Calculated properties

At the r2SCANh level, triclinic W7TiNiCa7Sr16O48 [P1, No. 1] shows a ΔH_f of -2.97 eV atom⁻¹.

At the r2SCAN+rVV10 level, Sc2TeSe2 [R-3m] shows an atomic volume of 26.4 Å³/atom.

According to r2SCAN+rVV10, Ru3GaAs2 [P212121] has a calculated bandgap energy of 0.00 eV.

According to r2SCAN+rVV10, a (100) slab of cubic ThSi (thorium monosilicide) [Fm-3m, No. 225] has an E_surf of 1.14 J m-2.

At the r2SCAN+rVV10 level, rhombohedral MoLi2Te2(11-26) [R-3c, No. 167] shows an E_surf of 0.38 J m-2.

According to r2SCAN+rVV10, monoclinic Al2In2PtPd7(100) [Pm, No. 6] has an E_surf of 1.70 J m-2.

According to DFT-PBEsol, tetragonal W6Nb4Ta14GeS3 [P4mm, No. 99] has a shear modulus of 80 GPa and a Young modulus of 208 GPa.

According to DFT (r2SCAN), trigonal IrLa2I2 [P-3m1, No. 164] has a ρ_calc of 6.66 g/cm³, an energy relative to competing phases of 54 meV/atom, a cohesive energy (E_coh) of 4.85 eV atom⁻¹ and a total DOS at the Fermi energy of 0.64 per eV per atom.